At the r²SCAN+U level, FeSc3O6 in R3 shows a computed band gap of 3.0 eV.

At the r²SCAN+DMFT at 600 K with a fixed double counting, paramagnetic level, Ni2Pd3 in P4/nmm (double counting: fixed, bands: r2scan, kelvin: 600) shows a band gap of the paramagnetic state from DMFT of 0.0 eV, a largest long-time local moment (z component, paramagnetic DMFT) of 0.41 μ_B and a largest unscreened (instantaneous) local moment along one axis within DMFT of 1.05 μ_B.

At the r²SCAN+rVV10 level, CoIr2S5 in P2_1/m (no spin) shows a calculated density of 7.86 g/cm^3, a crystal binding energy relative to isolated atoms of 4.90 eV atom⁻¹ and a Fermi-level density of states of 0.464 per eV per atom.

At the r²SCAN+rVV10 level, La2TiAu4O2 in I4/mmm shows a calculated density of 11.93 g/cm^3, a decomposition energy ΔEd (compound minus competing phases) of 65 meV per atom, a crystal binding energy relative to isolated atoms of 5.55 eV atom⁻¹ and a Fermi-level density of states of 0.44 per eV per atom.

According to r²SCAN+DMFT at 600 K with a fixed double counting, paramagnetic, Ti4Fe3RuRh3Sn4 in P-43m (double counting: fixed, bands: r2scan, kelvin: 600) has a band gap of the paramagnetic state from DMFT of 0.0 eV, a largest long-time local moment (z component, paramagnetic DMFT) of 0.74 μ_B and a largest unscreened (instantaneous) local moment along one axis within DMFT of 1.80 μ_B.

At the DFT (PBEsol) level, Co7BeSi3 in R3m shows a calculated density of 7.62 g/cm^3, a decomposition energy ΔEd (compound minus competing phases) of 84 meV per atom and a Fermi-level density of states of 0.60 per eV per atom.

At the r2SCAN meta-GGA level, Sc3Ge2 in P63mc shows an enthalpy of formation of -0.9 eV atom⁻¹.

According to r2SCAN meta-GGA, the (130) surface of ScRe2CoB3 in Cmcm has a work function Φ of 4.5 eV.